First-principles data

| formula | space group | system | theory | remark | highest phonon wavenumber at q = 0 (without LO–TO splitting) [cm-1] |
|---|---|---|---|---|---|
| FePd2Cu | No. 123 | uniaxially strained by +1.5% along [001] | MACE-MPA-0 (machine-learned potential) | without LO-TO splitting | 220 |
| Cu2CdSiSe2Te2 | No. 42 | - | PET-MAD-S 1.6+D3(BJ) (machine-learned potential) | without LO-TO splitting | 379 |